Relaxed structures from a DFT study of interstitial H in amorphous In-Sn oxide (In:Sn = 1:1)

They can include metastable forms and reference structures, such as a clean host or a free molecule. Learned potentials proposed many of the starting structures, and made any amorphous part.

A periodic cell (HIn28O98Sn28, charge +1), relaxed in r2SCAN:
155
Lattice="12.6152 0 0 0 12.6152 0 0 0 12.6152" pbc="T T T"
O 2.194 10.008 0.295
O 7.405 12.421 0.426
In 8.575 1.653 0.544
O 11.075 1.985 0.547
Sn 0.424 2.684 0.523
O 6.687 6.315 0.475
In 8.146 7.841 0.457
In 1.045 11.82 0.531
O 3.483 5.914 0.599
Sn 10.554 10.28 0.605
O 2.242 3.537 0.844
O 4.638 11.016 0.941
In 5.451 0.24 1.145
In 4.272 3.075 1.065
In 7.134 4.346 1.125
O 0.976 7.226 1.095
O 4.16 8.441 1.095
O 11.578 11.904 1.098
O 12.298 9.378 1.166
O 12.461 4.506 1.36
Sn 1.678 5.399 1.416
In 10.509 5.547 1.568
Sn 5.064 6.727 1.59
O 6.691 2.246 1.674
H 6.377 9.135 1.77
O 0.742 1.273 1.903
O 9.043 4.164 2.102
O 9.165 10.179 2.095
O 9.273 7.286 2.213
O 6.663 8.316 2.212
Sn 3.378 10.057 2.174
O 5.363 4.708 2.297
O 9.347 0.902 2.365
Sn 11.384 0.873 2.375
O 2.135 11.636 2.363
O 4.131 1.452 2.491
Sn 0.159 8.275 2.815
O 11.777 6.532 3.01
O 2.034 8.816 3.133
In 8.288 11.858 3.091
O 6.334 12.422 3.299
In 2.303 0.761 3.414
O 2.17 5.474 3.355
O 4.645 6.981 3.518
Sn 9.505 8.705 3.607
In 5.856 1.916 3.709
O 11.241 2.489 3.679
O 11.436 9.544 3.693
O 4.629 10.082 3.807
In 9.204 3.075 3.857
O 12.255 0.034 3.993
In 6.064 8.391 4.226
O 1.571 2.507 4.269
O 7.128 3.478 4.443
In 2.784 7.29 4.395
In 5.517 5.019 4.467
O 4.237 3.3 4.61
O 7.952 9.251 4.715
O 9.626 11.346 4.651
O 9.994 4.787 4.841
O 6.927 6.445 4.856
Sn 2.404 4.195 4.984
Sn 11.619 6.008 4.982
O 0.538 7.492 4.996
O 8.649 1.348 5.099
O 10.121 7.522 5.134
Sn 11.64 11.128 5.11
In 5.208 11.634 5.191
O 3.274 0.15 5.252
Sn 12.44 2.431 5.274
O 0.33 4.487 5.377
O 3.646 5.739 5.623
O 5.756 1.168 5.746
O 1.024 10.835 5.7
In 8.615 6.044 5.928
O 2.861 8.586 5.95
O 5.706 8.903 6.154
O 7.059 11.399 6.212
Sn 8.902 12.322 6.335
In 7.408 2.538 6.384
O 0.816 1.029 6.455
Sn 0.985 8.92 6.507
O 11.606 9.55 6.504
In 4.102 2.096 6.622
O 10.953 12.396 6.611
Sn 7.473 9.498 6.897
Sn 2.251 12.019 6.874
O 11.345 2.653 6.99
O 2.691 3.635 6.979
O 10.941 6.126 6.958
O 5.642 3.609 7.111
O 4.239 11.062 7.231
O 8.283 4.412 7.279
O 8.579 7.791 7.381
Sn 10.613 8.096 7.464
O 9.135 10.566 7.51
In 4.175 8.825 7.564
O 8.395 1.157 7.713
In 3.884 5.316 7.684
Sn 12.034 0.88 7.915
O 0.154 7.85 8.02
O 2.105 9.853 8.017
O 3.28 0.753 8.109
O 5.915 6.459 8.055
In 11.025 4.444 8.205
O 3.011 7.071 8.373
Sn 6.673 4.622 8.543
O 6.262 9.231 8.624
O 0.862 12.045 8.565
O 0.409 5.098 8.772
In 4.779 11.896 9.12
O 0.352 2.068 9.285
O 10.59 8.923 9.32
O 10.918 0.18 9.431
O 5.85 1.028 9.517
O 4.759 4.496 9.479
O 10.079 5.928 9.526
Sn 1.246 6.934 9.452
In 9.929 10.937 9.489
Sn 7.9 1.181 9.62
Sn 6.744 7.559 9.646
O 7.377 3.127 9.737
O 7.938 11.749 9.718
O 10.229 3.275 9.772
Sn 1.422 10.412 9.781
In 2.006 0.84 10.03
Sn 1.286 3.82 9.998
O 7.375 5.645 10.145
O 2.869 2.691 10.331
O 2.939 11.589 10.319
O 2.034 8.565 10.531
In 5.034 2.62 10.642
O 2.194 5.549 10.662
O 8.319 8.092 10.743
Sn 9.008 4.564 10.757
Sn 10.327 7.471 10.794
O 5.576 10.961 10.797
In 11.195 1.715 10.93
O 5.105 7.631 10.861
O 12.397 7.33 10.985
O 9.12 1.161 11.197
In 4.262 5.723 11.201
O 0.067 10.391 11.241
O 12.547 3.509 11.404
O 9.545 10.919 11.621
Sn 7.484 11.073 11.569
O 0.807 0.857 11.832
In 4.762 9.503 12.02
O 5.274 4.101 12.132
O 8.259 3.504 12.239
O 9.757 5.901 12.181
Sn 0.832 8.64 12.232
O 4.533 1.44 12.313
O 10.191 8.445 12.548
O 6.915 9.48 12.571

A periodic cell (HIn28O98Sn28, charge +1), relaxed in HSE06:
155
Lattice="12.6152 0 0 0 12.6152 0 0 0 12.6152" pbc="T T T"
O 2.145 10.005 0.343
O 7.337 12.47 0.337
In 8.146 7.834 0.446
In 8.539 1.644 0.521
O 11.111 1.962 0.527
Sn 0.443 2.668 0.523
O 6.702 6.308 0.51
In 1.072 11.835 0.545
O 3.482 5.916 0.606
Sn 10.538 10.298 0.612
O 2.245 3.545 0.86
O 4.628 11.004 0.916
In 5.421 0.23 1.138
In 4.277 3.09 1.059
O 0.985 7.227 1.091
O 4.173 8.44 1.09
O 11.61 11.892 1.07
In 7.167 4.351 1.159
O 12.243 9.329 1.16
O 12.471 4.505 1.343
Sn 1.676 5.402 1.423
In 10.529 5.555 1.563
Sn 5.062 6.72 1.587
O 6.721 2.269 1.671
H 6.402 9.134 1.774
O 0.733 1.299 1.942
O 9.066 4.203 2.15
O 9.184 10.21 2.12
O 9.303 7.309 2.178
O 6.667 8.312 2.213
Sn 3.376 10.056 2.162
O 9.364 0.868 2.31
O 5.372 4.712 2.29
O 2.195 11.677 2.346
Sn 11.393 0.845 2.368
O 4.147 1.471 2.491
Sn 0.153 8.274 2.809
O 11.796 6.523 3.01
O 2.024 8.817 3.126
In 8.311 11.879 3.139
O 6.354 12.431 3.266
In 2.316 0.783 3.418
O 2.174 5.48 3.356
O 4.643 6.989 3.507
Sn 9.506 8.691 3.596
In 5.873 1.915 3.69
O 11.232 2.411 3.741
O 11.424 9.51 3.709
O 4.632 10.09 3.789
In 9.225 3.088 3.882
O 12.233 12.528 3.923
In 6.069 8.386 4.217
O 1.582 2.513 4.307
O 7.133 3.466 4.436
In 5.52 5.021 4.448
In 2.782 7.298 4.39
O 4.247 3.321 4.606
O 7.961 9.222 4.71
O 9.609 11.338 4.689
O 10.022 4.761 4.893
O 6.924 6.43 4.852
Sn 2.424 4.209 4.981
Sn 11.617 6.024 4.984
O 0.531 7.496 5.006
O 8.638 1.336 5.1
O 10.1 7.473 5.09
Sn 11.616 11.11 5.124
O 3.253 0.118 5.245
In 5.199 11.637 5.176
Sn 12.451 2.488 5.308
O 0.343 4.512 5.368
O 3.652 5.751 5.619
O 5.727 1.16 5.706
O 0.989 10.828 5.747
In 8.612 6.038 5.922
O 2.837 8.576 5.954
O 5.708 8.9 6.137
O 7.055 11.384 6.175
O 0.781 1.026 6.437
In 7.391 2.528 6.369
Sn 8.888 12.322 6.353
Sn 0.97 8.913 6.518
O 11.579 9.513 6.497
In 4.1 2.095 6.619
O 10.94 12.395 6.623
Sn 7.475 9.492 6.878
Sn 2.237 12.022 6.873
O 11.373 2.681 7.024
O 2.714 3.652 6.959
O 10.962 6.147 6.964
O 5.647 3.54 7.144
O 4.227 11.057 7.245
O 8.244 4.408 7.26
O 8.602 7.804 7.346
Sn 10.616 8.086 7.499
In 4.169 8.841 7.534
O 9.098 10.592 7.531
O 8.346 1.149 7.715
In 3.888 5.331 7.683
Sn 12.035 0.881 7.915
O 0.157 7.861 8.047
O 2.093 9.845 8.023
O 3.266 0.752 8.079
O 5.924 6.417 8.055
In 11.05 4.478 8.223
O 3.016 7.077 8.377
Sn 6.666 4.586 8.548
O 6.274 9.177 8.589
O 0.869 12.051 8.562
O 0.422 5.102 8.793
In 4.751 11.885 9.131
O 0.344 2.065 9.295
O 10.564 8.947 9.325
O 10.927 0.197 9.439
O 4.749 4.501 9.474
O 10.096 5.966 9.531
Sn 1.259 6.945 9.465
In 9.921 10.966 9.497
O 5.815 0.995 9.555
Sn 7.853 1.177 9.62
Sn 6.74 7.528 9.629
O 7.938 11.761 9.728
O 7.317 3.099 9.761
O 10.222 3.335 9.783
Sn 1.435 10.408 9.781
In 1.991 0.844 10.029
Sn 1.288 3.82 10.008
O 7.4 5.622 10.117
O 2.865 2.687 10.295
O 2.93 11.604 10.307
O 2.03 8.566 10.547
In 5.024 2.623 10.644
O 2.195 5.548 10.657
O 8.299 8.053 10.736
Sn 9.025 4.608 10.78
Sn 10.327 7.5 10.795
O 5.586 10.888 10.755
In 11.157 1.76 10.919
O 5.134 7.596 10.872
O 12.392 7.353 10.983
O 9.098 1.203 11.171
In 4.251 5.714 11.202
O 0.084 10.384 11.22
O 12.564 3.489 11.407
O 9.532 10.951 11.632
Sn 7.474 11.077 11.556
O 0.898 0.87 11.877
In 4.828 9.466 12.033
O 5.258 4.107 12.123
O 9.788 5.925 12.183
Sn 0.816 8.65 12.236
O 4.539 1.465 12.329
O 8.309 3.541 12.268
O 10.147 8.493 12.513
O 6.948 9.497 12.587

A periodic cell (HIn28O98Sn28, charge -1), relaxed in r2SCAN:
155
Lattice="12.6152 0 0 0 12.6152 0 0 0 12.6152" pbc="T T T"
O 7.834 5.88 0.032
H 5.7 6.533 0.018
O 6.948 9.449 0.055
O 7.364 12.377 0.321
O 2.159 10.025 0.389
O 11.073 1.904 0.506
Sn 0.432 2.585 0.514
In 8.606 1.488 0.55
In 8.091 7.835 0.644
Sn 10.562 10.305 0.605
In 1.092 11.842 0.565
O 3.354 5.81 0.666
O 2.207 3.458 0.928
O 4.584 11.043 0.883
In 5.461 0.234 1.127
In 4.249 3.091 1.051
O 0.988 7.206 1.119
O 4.067 8.436 1.118
O 11.642 11.865 1.146
In 7.2 4.27 1.227
O 12.227 9.287 1.154
O 12.43 4.402 1.392
Sn 1.596 5.333 1.493
In 10.57 5.563 1.492
Sn 4.963 6.69 1.598
O 6.742 2.168 1.736
O 0.706 1.251 1.976
O 9.154 4.142 2.1
O 9.192 10.177 2.1
O 9.476 7.307 2.178
O 6.683 7.616 2.185
Sn 3.381 10.065 2.171
O 5.422 4.697 2.282
O 9.355 0.759 2.382
Sn 11.383 0.799 2.442
O 2.169 11.658 2.41
O 4.132 1.465 2.494
Sn 0.174 8.264 2.816
O 11.902 6.456 2.986
O 2.023 8.841 3.168
In 8.246 11.739 3.2
O 6.315 12.396 3.302
In 2.311 0.781 3.446
O 2.148 5.443 3.412
O 4.561 6.933 3.55
Sn 9.581 8.702 3.579
In 5.853 1.904 3.715
O 11.24 2.417 3.74
O 11.476 9.544 3.718
O 4.667 10.051 3.745
In 9.225 3.074 3.862
In 6.112 8.344 4.046
O 12.257 12.566 4.035
O 1.577 2.504 4.327
O 7.133 3.489 4.422
In 2.748 7.292 4.435
In 5.514 5.046 4.472
O 7.951 9.34 4.517
O 4.249 3.322 4.63
O 9.648 11.366 4.719
O 10.021 4.733 4.857
Sn 11.63 5.993 4.941
Sn 2.417 4.194 5.038
O 6.902 6.448 4.957
O 10.094 7.437 4.999
O 0.55 7.485 5.02
O 8.674 1.386 5.134
Sn 11.626 11.092 5.196
In 5.191 11.579 5.168
O 3.275 0.106 5.267
Sn 12.435 2.469 5.336
O 0.347 4.488 5.408
O 3.626 5.75 5.683
O 5.756 1.184 5.751
O 0.993 10.828 5.762
In 8.66 6.061 5.902
O 2.851 8.63 5.961
O 5.742 8.965 5.983
O 7.092 11.437 6.093
In 7.401 2.576 6.374
Sn 8.917 12.383 6.375
O 0.824 1.049 6.479
Sn 0.965 8.909 6.54
O 11.558 9.449 6.529
In 4.12 2.089 6.665
O 10.971 12.408 6.687
Sn 7.509 9.54 6.772
O 10.989 6.128 6.856
Sn 2.255 11.991 6.911
O 2.717 3.63 7.032
O 11.364 2.713 7.079
O 5.652 3.63 7.143
O 4.252 11.042 7.221
O 8.321 4.414 7.264
O 8.631 7.882 7.286
In 4.255 8.807 7.485
O 9.084 10.661 7.522
O 8.345 1.205 7.749
In 3.92 5.331 7.732
Sn 10.669 8.005 7.718
Sn 12.074 0.93 7.957
O 5.969 6.49 8.012
O 2.082 9.903 8.029
O 3.275 0.733 8.107
O 0.207 7.835 8.065
In 10.97 4.601 8.271
O 3.034 7.107 8.357
Sn 6.736 4.652 8.545
O 6.241 9.286 8.463
O 0.863 12.087 8.625
O 0.402 5.143 8.835
In 4.797 11.791 9.143
O 10.339 6.543 9.181
O 0.384 2.111 9.332
O 10.793 9.201 9.394
O 10.912 0.341 9.46
O 5.763 0.964 9.521
O 4.829 4.613 9.528
Sn 1.31 6.974 9.498
Sn 6.806 7.657 9.531
In 9.941 11.083 9.478
Sn 7.782 1.184 9.644
O 7.922 11.758 9.725
O 7.162 3.108 9.794
Sn 1.432 10.434 9.815
O 10.075 3.667 9.909
O 7.669 5.774 9.914
Sn 1.31 3.851 10.015
In 2.069 0.87 10.055
O 2.922 2.742 10.283
O 2.972 11.599 10.326
O 8.356 8.381 10.515
In 5.08 2.673 10.642
O 2.117 8.612 10.57
O 2.254 5.573 10.662
O 5.144 7.698 10.711
Sn 10.395 7.666 10.797
O 5.632 10.81 10.768
In 11.035 1.981 10.873
O 12.472 7.452 10.994
O 9.094 1.182 11.127
Sn 8.861 4.776 11.183
In 4.307 5.799 11.283
O 0.138 10.454 11.321
O 12.571 3.511 11.427
Sn 7.532 10.946 11.537
O 9.59 11.027 11.644
O 1.04 0.894 11.929
O 10.38 5.857 11.956
In 4.858 9.424 12.091
O 5.3 4.125 12.167
O 4.568 1.473 12.306
O 8.219 3.306 12.293
Sn 0.891 8.653 12.278
O 10.049 8.508 12.538

A periodic cell (HIn28O98Sn28, charge -1), relaxed in HSE06:
155
Lattice="12.6152 0 0 0 12.6152 0 0 0 12.6152" pbc="T T T"
O 7.82 5.88 0.033
H 5.704 6.53 0.025
O 6.98 9.451 0.033
O 7.315 12.397 0.287
O 2.114 10.023 0.424
In 8.563 1.476 0.541
O 11.113 1.896 0.494
Sn 0.452 2.583 0.518
In 8.095 7.826 0.635
Sn 10.547 10.314 0.611
In 1.103 11.853 0.577
O 3.353 5.819 0.669
O 4.587 11.025 0.869
In 4.261 3.105 1.05
O 2.215 3.467 0.951
In 5.431 0.222 1.131
O 0.988 7.213 1.115
O 4.07 8.443 1.11
O 12.19 9.262 1.147
O 11.656 11.86 1.119
In 7.253 4.282 1.264
O 12.447 4.418 1.371
Sn 1.604 5.345 1.496
In 10.594 5.576 1.495
Sn 4.966 6.697 1.59
O 6.769 2.191 1.73
O 0.703 1.272 2.002
O 9.497 7.327 2.149
O 9.206 10.192 2.118
O 9.178 4.199 2.171
O 6.678 7.638 2.172
Sn 3.38 10.065 2.162
O 9.375 0.735 2.336
O 5.45 4.71 2.263
Sn 11.393 0.783 2.433
O 2.223 11.695 2.387
O 4.153 1.482 2.498
Sn 0.171 8.267 2.806
O 11.91 6.463 2.998
O 2.015 8.843 3.163
In 8.27 11.758 3.21
O 6.341 12.403 3.277
In 2.328 0.797 3.449
O 2.152 5.455 3.411
O 4.56 6.941 3.538
Sn 9.581 8.684 3.574
In 5.878 1.905 3.697
O 11.464 9.51 3.733
O 4.669 10.063 3.733
O 11.241 2.357 3.793
In 9.255 3.091 3.902
In 6.119 8.342 4.038
O 12.233 12.469 3.974
O 1.598 2.506 4.36
O 7.143 3.478 4.416
In 5.522 5.054 4.441
In 2.75 7.303 4.433
O 7.964 9.304 4.524
O 4.266 3.354 4.614
O 9.63 11.359 4.74
O 10.056 4.713 4.922
O 6.911 6.433 4.937
Sn 2.441 4.208 5.028
Sn 11.636 6.008 4.954
O 10.078 7.391 4.967
O 0.552 7.49 5.031
O 8.664 1.378 5.139
Sn 11.603 11.082 5.205
In 5.187 11.589 5.157
O 3.253 0.065 5.262
Sn 12.452 2.512 5.361
O 0.366 4.506 5.394
O 5.723 1.174 5.711
O 3.63 5.763 5.68
O 0.961 10.825 5.79
In 8.655 6.052 5.905
O 2.833 8.625 5.97
O 5.75 8.948 5.971
O 7.085 11.418 6.071
In 7.384 2.564 6.361
Sn 8.899 12.377 6.382
O 0.783 1.041 6.462
Sn 0.952 8.909 6.544
O 11.543 9.428 6.524
In 4.118 2.086 6.666
O 10.952 12.407 6.695
Sn 7.51 9.527 6.761
O 11.02 6.15 6.87
Sn 2.239 11.985 6.912
O 2.744 3.644 7.006
O 11.387 2.738 7.099
O 5.658 3.549 7.184
O 8.274 4.406 7.246
O 4.255 11.037 7.243
O 8.654 7.888 7.255
In 4.26 8.824 7.458
O 9.051 10.675 7.535
O 8.297 1.188 7.746
In 3.924 5.35 7.726
Sn 10.668 8.008 7.73
Sn 12.062 0.937 7.956
O 5.977 6.441 8.015
O 2.064 9.927 8.021
O 3.256 0.731 8.079
O 0.215 7.862 8.089
In 11.004 4.628 8.29
O 3.043 7.118 8.362
O 6.251 9.224 8.439
Sn 6.724 4.611 8.556
O 0.853 12.098 8.626
O 0.42 5.148 8.848
O 10.353 6.555 9.187
In 4.772 11.788 9.157
O 0.388 2.117 9.321
O 10.754 9.213 9.392
O 10.902 0.363 9.464
O 4.812 4.604 9.515
Sn 1.321 6.985 9.504
Sn 6.8 7.616 9.524
In 9.933 11.102 9.484
O 5.741 0.943 9.553
Sn 7.75 1.175 9.639
O 7.92 11.763 9.736
O 7.136 3.084 9.821
Sn 1.436 10.435 9.809
O 10.088 3.705 9.922
O 7.666 5.735 9.906
In 2.036 0.873 10.044
Sn 1.311 3.851 10.023
O 2.908 2.73 10.267
O 2.955 11.617 10.312
O 8.35 8.312 10.503
In 5.053 2.666 10.645
O 2.103 8.62 10.574
O 2.255 5.573 10.652
O 5.165 7.665 10.724
O 5.634 10.773 10.746
Sn 10.389 7.679 10.794
In 10.998 2.006 10.886
O 12.466 7.467 10.99
O 9.058 1.207 11.118
Sn 8.867 4.801 11.193
In 4.3 5.786 11.28
O 0.148 10.447 11.298
O 12.587 3.488 11.426
Sn 7.52 10.965 11.534
O 9.571 11.044 11.655
O 1.094 0.9 11.959
O 10.364 5.888 11.97
O 5.273 4.123 12.148
In 4.907 9.397 12.101
O 4.582 1.489 12.329
O 8.318 3.341 12.349
Sn 0.871 8.664 12.275
O 10.019 8.545 12.509

A periodic cell (In28O98Sn28), relaxed in r2SCAN:
154
Lattice="12.6152 0 0 0 12.6152 0 0 0 12.6152" pbc="T T T"
O 6.972 9.485 0.078
O 2.241 10.002 0.336
O 7.365 12.387 0.339
In 8.098 7.781 0.443
O 11.078 1.912 0.494
Sn 0.45 2.578 0.484
Sn 10.665 10.317 0.487
In 1.162 11.834 0.526
In 8.617 1.477 0.564
O 3.445 5.87 0.58
O 2.245 3.502 0.824
O 4.616 11.031 0.928
In 4.279 3.044 1.042
O 11.71 11.888 1.049
In 5.468 0.231 1.146
O 1.059 7.202 1.089
O 4.114 8.409 1.133
O 12.312 9.301 1.126
In 7.213 4.294 1.255
O 12.463 4.41 1.355
Sn 1.636 5.336 1.429
In 10.595 5.532 1.459
O 6.688 2.198 1.725
Sn 4.906 6.656 1.674
O 0.726 1.267 1.956
O 9.409 7.235 2.046
O 6.654 7.472 2.017
O 9.328 10.193 1.967
O 9.159 4.141 2.087
Sn 3.402 10.052 2.189
O 5.394 4.713 2.266
O 9.357 0.702 2.371
Sn 11.392 0.77 2.399
O 2.174 11.627 2.392
O 4.112 1.441 2.489
Sn 0.206 8.274 2.789
O 11.899 6.485 2.932
In 8.231 11.586 3.138
O 2.058 8.821 3.157
O 2.224 5.437 3.335
O 6.332 12.388 3.294
In 2.282 0.745 3.443
Sn 9.593 8.673 3.4
O 4.591 6.962 3.604
In 5.857 1.882 3.706
O 11.252 2.385 3.715
O 11.484 9.519 3.675
In 9.246 3.053 3.843
O 4.683 10.018 3.768
In 6.17 8.342 3.992
O 12.285 12.515 3.966
O 7.911 9.475 4.092
O 1.58 2.495 4.297
O 7.141 3.481 4.387
In 2.745 7.274 4.436
In 5.54 5.025 4.503
O 4.264 3.311 4.593
O 9.65 11.353 4.701
O 10.047 4.723 4.82
Sn 11.623 6.013 4.887
O 6.941 6.452 4.881
O 10.047 7.445 4.877
Sn 2.429 4.177 4.982
O 0.559 7.485 4.985
O 8.698 1.4 5.129
Sn 11.619 11.074 5.145
In 5.222 11.577 5.155
O 3.282 0.09 5.26
Sn 12.44 2.494 5.311
O 0.362 4.512 5.339
O 5.768 1.162 5.743
O 3.618 5.727 5.663
O 0.996 10.815 5.715
In 8.687 6.072 5.853
O 2.86 8.599 5.966
O 5.853 8.905 5.996
O 7.116 11.392 6.095
In 7.415 2.566 6.343
Sn 8.932 12.379 6.336
O 0.816 1.046 6.442
Sn 0.965 8.913 6.512
O 11.56 9.44 6.494
In 4.109 2.055 6.626
O 10.979 12.398 6.655
O 10.962 6.163 6.795
Sn 7.483 9.569 6.948
Sn 2.248 11.965 6.89
O 2.707 3.594 6.981
O 11.368 2.733 7.051
O 5.645 3.646 7.062
O 8.313 4.419 7.203
O 8.65 7.913 7.238
O 4.302 11.002 7.213
In 4.29 8.768 7.446
O 9.098 10.678 7.547
O 8.339 1.193 7.727
In 3.874 5.291 7.702
Sn 10.676 8.025 7.701
Sn 12.065 0.934 7.92
O 5.909 6.502 8.044
O 0.212 7.852 8.048
O 2.083 9.929 7.986
O 3.277 0.699 8.082
In 10.945 4.612 8.227
O 3.055 7.078 8.385
Sn 6.718 4.642 8.472
O 6.214 9.231 8.568
O 0.843 12.085 8.604
O 0.398 5.132 8.786
O 10.38 6.541 9.137
In 4.785 11.791 9.139
O 0.381 2.101 9.299
O 10.897 0.369 9.433
O 10.748 9.19 9.392
O 5.76 0.977 9.485
O 4.821 4.557 9.468
Sn 1.292 6.955 9.471
In 9.952 11.109 9.475
Sn 7.78 1.186 9.62
Sn 6.773 7.58 9.619
O 7.895 11.756 9.715
O 7.179 3.135 9.784
O 7.732 5.76 9.77
Sn 1.424 10.431 9.78
O 10.054 3.672 9.88
In 2.061 0.867 10.018
Sn 1.28 3.83 9.979
O 2.913 2.743 10.243
O 2.957 11.594 10.311
O 2.114 8.605 10.515
In 5.069 2.652 10.627
O 8.335 8.249 10.633
O 2.203 5.548 10.663
Sn 10.419 7.615 10.776
O 5.617 10.813 10.779
In 11.007 1.998 10.855
O 12.49 7.404 10.993
O 5.247 7.555 10.975
O 9.072 1.186 11.12
Sn 8.748 4.714 11.13
In 4.248 5.714 11.188
O 0.143 10.431 11.304
O 12.55 3.5 11.402
Sn 7.529 10.982 11.547
O 9.588 11.031 11.595
O 1.086 0.9 11.914
O 10.21 5.843 11.956
O 5.258 4.134 12.14
In 4.872 9.449 12.13
Sn 0.937 8.64 12.244
O 4.587 1.446 12.287
O 8.201 3.288 12.328
O 7.538 5.854 12.49
O 10.146 8.5 12.497

A periodic cell (HIn28O98Sn28, charge +1), relaxed in r2SCAN:
155
Lattice="12.6152 0 0 0 12.6152 0 0 0 12.6152" pbc="T T T"
O 6.998 9.511 0.111
O 2.222 10.014 0.194
O 6.663 6.256 0.283
O 7.333 12.44 0.322
In 8.548 1.62 0.531
Sn 0.454 2.688 0.527
In 1.056 11.829 0.533
O 11.111 1.993 0.552
O 3.541 5.917 0.625
In 8.14 7.739 0.576
Sn 10.528 10.291 0.605
O 2.267 3.547 0.833
H 6.534 9.769 0.927
O 4.694 10.98 0.884
O 4.13 8.459 1.034
In 5.422 0.244 1.139
In 4.293 3.085 1.079
In 7.149 4.351 1.1
O 0.988 7.235 1.065
O 12.316 9.408 1.147
O 11.579 11.911 1.054
O 12.501 4.516 1.352
Sn 1.728 5.418 1.41
In 10.566 5.531 1.574
Sn 5.159 6.806 1.572
O 6.694 2.238 1.658
O 0.765 1.254 1.889
O 9.061 4.187 2.107
O 9.187 10.197 2.127
O 9.401 7.278 2.241
O 6.691 8.039 2.187
Sn 3.457 10.038 2.181
O 9.355 0.864 2.333
O 5.416 4.723 2.282
O 2.202 11.619 2.313
Sn 11.395 0.865 2.362
O 4.135 1.45 2.5
Sn 0.191 8.28 2.79
O 11.855 6.519 3.021
O 2.058 8.824 3.118
In 8.31 11.861 3.176
O 6.349 12.425 3.281
In 2.301 0.735 3.415
O 2.172 5.467 3.357
O 4.627 6.973 3.513
Sn 9.565 8.712 3.616
In 5.87 1.92 3.705
O 11.248 2.457 3.696
O 11.486 9.544 3.692
O 4.677 10.092 3.788
In 9.22 3.091 3.859
O 12.303 12.611 3.947
In 6.133 8.375 4.126
O 1.584 2.499 4.261
O 7.151 3.474 4.442
In 5.528 5.047 4.434
In 2.799 7.286 4.396
O 4.267 3.31 4.602
O 8 9.272 4.683
O 9.676 11.345 4.678
O 10.035 4.786 4.856
O 6.932 6.438 4.92
Sn 2.43 4.188 4.976
Sn 11.659 6.015 4.994
O 0.576 7.489 5.026
O 8.665 1.334 5.092
O 10.166 7.525 5.144
Sn 11.683 11.133 5.115
O 3.29 0.139 5.246
In 5.236 11.622 5.187
Sn 12.462 2.446 5.286
O 0.357 4.485 5.387
O 3.646 5.732 5.636
O 5.77 1.162 5.741
O 1.054 10.833 5.695
In 8.645 6.042 5.931
O 2.892 8.611 5.931
O 5.745 8.928 6.06
O 7.103 11.406 6.179
In 7.421 2.542 6.381
Sn 8.938 12.331 6.355
O 0.836 1.026 6.454
Sn 1.016 8.915 6.511
O 11.635 9.561 6.511
In 4.12 2.086 6.621
O 10.989 12.41 6.611
Sn 7.502 9.49 6.845
Sn 2.284 12.001 6.874
O 11.366 2.661 7.003
O 2.705 3.61 6.973
O 10.978 6.137 6.975
O 5.66 3.583 7.135
O 4.28 11.047 7.206
O 8.297 4.418 7.291
O 8.608 7.801 7.355
Sn 10.633 8.109 7.466
In 4.243 8.789 7.504
O 9.151 10.573 7.511
O 8.408 1.168 7.721
In 3.874 5.307 7.695
Sn 12.059 0.889 7.922
O 2.134 9.877 7.997
O 3.315 0.719 8.12
O 5.884 6.484 8.069
O 0.167 7.898 8.059
In 11.023 4.455 8.216
O 2.982 7.072 8.335
Sn 6.673 4.646 8.54
O 6.257 9.224 8.555
O 0.89 12.058 8.578
O 0.416 5.093 8.778
In 4.829 11.846 9.097
O 0.371 2.06 9.298
O 10.557 8.93 9.327
O 10.931 0.182 9.431
O 4.766 4.507 9.488
O 10.069 5.953 9.544
Sn 1.256 6.92 9.454
In 9.922 10.95 9.495
O 5.86 0.985 9.569
Sn 7.907 1.196 9.628
O 7.363 3.137 9.744
Sn 6.687 7.596 9.679
Sn 1.401 10.399 9.746
O 7.912 11.751 9.694
O 10.23 3.294 9.782
In 2.048 0.812 10.036
Sn 1.304 3.813 9.998
O 7.387 5.683 10.122
O 2.885 2.677 10.296
O 2.975 11.509 10.322
O 2.065 8.568 10.539
In 5.029 2.606 10.64
O 2.212 5.544 10.667
Sn 8.999 4.582 10.763
Sn 10.272 7.505 10.804
O 5.018 7.683 10.838
O 8.239 8.191 10.786
O 5.571 10.775 10.751
In 11.208 1.729 10.93
O 12.377 7.342 10.964
O 9.143 1.152 11.19
In 4.3 5.725 11.236
O 0.041 10.372 11.193
O 12.567 3.503 11.405
Sn 7.436 11.055 11.521
O 9.495 10.91 11.618
O 0.848 0.842 11.82
In 4.273 9.574 11.864
O 5.284 4.063 12.122
O 8.294 3.489 12.24
O 9.73 5.925 12.199
Sn 0.792 8.639 12.202
O 4.483 1.431 12.314
O 10.168 8.453 12.566
